First-principles data

[HSEsol] Cs1 Rb3 S2 in P-4m2: min. optical phonon freq. at Γ (imag. as negative) = 45.01 cm⁻¹
[PBEsol] Cd2 Pt2 S1 Se3 in R3m: DOS within ~0.2 eV of EF = 0.373 states/eV per atom
[LDA] Co1 Rh1 Ta1 in C2/m, (001) plane strained biaxially by -1.5%: volume per atom = 13 A^3/atom
[PET-OMAD-S (machine-learned potential)] Ge1 Si1 Sn1 in P-3m1, (0001) plane strained biaxially by +3%: volume per atom = 26 A^3/atom
[PBEsol] Ag2 Cd1 Ge1 Se2 Te2 in C2, -0.5% uniaxial deformation along [010]: min. optical phonon freq. at Γ (imag. as negative) = 27.61 cm⁻¹
[HSE12s] Ba1 La2 O4 in Cmcm: computed minimum direct energy gap = 4.249 eV
[vdW-DF2] Mo2 S5 Se1 W1 in P3m1: me* = 0.73 m_0
[PBEsol] β-Al2TiO5 in Cmcm, (100) plane strained biaxially by +1.5%: static dielectric constant ε0 = 17